1. the reaction AlF3* → AlF2* + F* on Mo(321): harmonic transition-state theory on rev-vdW-DF2 (remark: this method missed its lab check on barriers) 200 °C forward rate constant, log10(k/s⁻¹) 9.6, 300 °C forward rate constant, log10(k/s⁻¹) 10.2, 400 °C forward rate constant, log10(k/s⁻¹) 10.7, log10 of the reverse rate constant in s⁻¹ at 300 °C, per site at unit coverages 8.2, common logarithm of the reaction probability per molecule striking the surface from the gas at 300 °C 0.0
2. otherwise H-covered Ge(110), reaction GeH3CH3(g) → GeH2CH3* + H* (dissociative adsorption) at two bonded surface atoms (bare Ge and bare Ge), 1.36 nm² cell: r2SCAN+rVV10 TS distance between the two Ge atoms that become bonded 2.95 Å, transition-state interatomic distance of the H–Ge bond made in the reaction 1.63 Å, d(Ge–H) at the TS (bond cleaved) 1.93 Å, lower bound on the imaginary vibrational wavenumber of the transition state 278 1/cm
3. amorphous HfO$_2$ film surface with an areal OH density of 6.7/nm², tetrakis(dimethylamido)hafnium adsorbed on a full inhibitor layer of ethanethiol (bound by EtSH + OH* → C2H5S* + H2O; 3.3 per nm²), less one molecule per cell,, 1.19 nm² cell: optB88-vdW//r2SCAN+rVV10 (remark: not checked against measurements; one patch of a glass that a learned potential made) molecular ΔE$_{ads}$ (negative for binding) -1.49 eV
4. alpha-La$_3$Al$_{11}$, r2SCAN structure, axes a < b < c: r2SCAN + spin-orbit coupling ⟨v$_F$⟩ 6.53 ×10⁵ m/s
5. the reaction BO* → B* + O* on Al/Ni-terminated NiAl(110): harmonic transition-state theory on r2SCAN+rVV10//rev-vdW-DF2 (remark: the same calculation in rev-vdW-DF2 missed its lab check on barriers; the barrier may be too low, as DFT didn't follow the whole path) 200 °C forward rate constant, log10(k/s⁻¹) -2.5, 300 °C forward rate constant, log10(k/s⁻¹) 0.1, 400 °C forward rate constant, log10(k/s⁻¹) 1.9, log10 of the reverse rate constant in s⁻¹ at 300 °C, per site at unit coverages 6.1
6. TiF$_4$ adsorbed on the Si-terminated C54 TiSi$_2$(111) surface: detailed balance with unit sticking on optB88-vdW//rev-vdW-DF2 (remark: the same calculation in rev-vdW-DF2 missed its lab check on binding energies) log10 k$_{des}$(200 °C) in s⁻¹ 12.2, log10 k$_{des}$(300 °C) in s⁻¹ 12.6, log10 k$_{des}$(400 °C) in s⁻¹ 12.8
7. gas-phase dissociative ionization e⁻ + ScH(OMe)2 → Sc(OMe)2 + H⁺ + 2 e⁻: PBE0-D3(BJ)//ωB97X-D3(BJ) (remark: not checked against measurements) thermochemical reaction threshold ΔE(0 K) 16.54 eV
8. clean (110) facet of W, trichloro(cyclopentadienyl)hafnium adsorbed on a full inhibitor layer of bis(dimethylamino)dimethylsilane (bound by SiMe2(NMe2)2 → SiC4H12N* + C2H6N*; 1.3 per nm²), 1.48 nm² cell, gas at 10 Pa: transition-state theory on r2SCAN+rVV10 (remark: not checked against measurements; with estimated vibrations) log10 of the equilibrium fractional coverage by the intact molecule at 250 °C, ignoring reactions -9.3